First-principles data

Calculations on a neutral magnesium-site vacancy (V$_\text{Mg}$) (site 3 of 3) in ordered MgIn$_{0.8}$Ga$_{0.2}$ (P4/mmm) (40-atom host supercell) with r²SCAN+D3(BJ)-ATM yield a D(E) averaged from about 0.4 eV below to about 0.4 eV above E$_F$ of 0.361 states/eV per atom.